At the GGA-PBEsol level, Mo1 N2 W1 [R3, rhombohedral] shows a compression modulus of 397 GPa. At the SevenNet-0 (machine-learned potential) level, Cu2 O5 Zn3 [R3m, rhombohedral] shows a compression modulus of 127 GPa. According to GGA-PBE, Cs2 Ge3 I9 Rb1 [P-3m1, trigonal] has a compression modulus of 18 GPa. According to PET-MAD-S 1.6 (machine-learned potential), Al3P2As [Cm] has a compression modulus of 75 GPa.